{"compound": "periclase (magnesium oxide)", "system": "(110) slab, 7.5 Å thick film", "method": "PBE0@PBE", "E_vac − E_CBM [eV]": 2.18, "lab value": "MgO (Fm-3m): electron affinity 1 eV"}